Calculated properties

compound & symmetry & system & method & ionization potential [eV] \\
\hline
ordered GaAs$_{0.8}$Sb$_{0.2}$ & I$\bar{4}$ & (100)-oriented surface, 18.2 Å film & vdW-DF2 & 4.8 \\